trigonal Ge4CSi3 in P3m1 was studied in SevenNet-0 (machine-learned potential) (remark: doubtful: it relaxed to a cell whose proportions differ from the given one's by over 8%), where its energy relative to the composition-weighted average of Ge5Si3 and C5Si3 in their P3m1 forms equals 228.6 meV atom⁻¹.